Calculated properties

Q: What does hybrid DFT (HSE06) give for 3R-tantalum carbosulfide (cell and coordinates from the r²SCAN meta-GGA) (remark: without dispersion, so weakly bound layers or chains may lie too far apart)?
A: The mean Fermi velocity is 7.60 ×10⁵ m/s.

Q: What does hybrid DFT (HSE06) give for the N interstitial (N_i) in 2H-molybdenum diselenide (remark: a lower state may be missing; this method missed its lab check)?
A: The transition level above valence band (0/-1) is 0.69 eV and the transition level below conduction band (0/-1) is 0.72 eV.

Q: What does PBEsol on HSE06 geometries give for a carbon divacancy (V_C–V_C) in 3C-silicon carbide (F-43m) (3C polytype, charge +1, spin 1/2, about Cs symmetry, nucleus: C with 4 Si at 1.87 to 1.90 Å, 1.87 Å from the atom with the most spin, mean of 2 alike, the lower in isotropic coupling's size of 2 such)?
A: The isotropic ¹³C hyperfine coupling a is 15.3 MHz, the axial ¹³C hyperfine coupling b (A∥ = a + 2b) is 1.56 MHz and the net spin on the atom (in its Voronoi cell) is 0.018 electrons.

Task: estimate the ωB97M(2)//PBE0-D3(BJ) result for the gas-phase reaction TiF4(NH3) → TiF4 + NH3 (remark: not checked against measurements).
Answer: bond dissociation enthalpy at 298 K 74.0 kJ/mol

Q: What does RPBE ΔSCF on r²SCAN+rVV10 geometries give for a Cl atom (bonded to Al, and to Mo of the surface) of intact adsorbed AlMe2Cl on bare Mo(110) (coverage 0.89 per nm²) (remark: not checked against measurements; at best metastable, as a reacted form is lower)?
A: The core-level Cl 2p3/2 binding-energy shift (relative to Cl bonded to Al in gaseous AlMe2Cl, after adding the adsorbate-free surface's work function) is -1.82 eV.

Task: estimate the BEEF-vdW on rescaled rev-vdW-DF2 geometries result for the Si-terminated IrSi(011) surface with one Si atom at 1.5 Å depth replaced by P (crystal axes b, a, c in order of increasing length) (remark: the same calculation in rev-vdW-DF2 missed its lab check on pure metals).
Answer: substitution energy (P taken from gaseous PH3 minus 3/2 H2, Si returned to solid Si) 0.08 eV and segregation energy (from the like site 4.5 Å deep, negative if this site is favored) -0.12 eV

Task: estimate the DFT (r2SCAN) result for an O atom (bonded to 1 In, 2 Ga and 1 Zn at 1.85 to 2.25 Å) in a-InGaZnO (In:Ga:Zn = 2:1:2) (pristine, quenched model 2) (remark: such values missed their lab check; a learned potential made the glass).
Answer: quadrupole coupling C_Q of ¹⁷O 3.02 MHz and field-gradient asymmetry η 0.61

Task: estimate the r²SCAN+rVV10 result for 3-hexyne adsorbed on β-Si3N4(0001) with 6.0 F and 6.0 NH per nm² (coverage 0.67 per nm², intact) (remark: not checked against measurements).
Answer: adsorption energy (negative if bound) -0.55 eV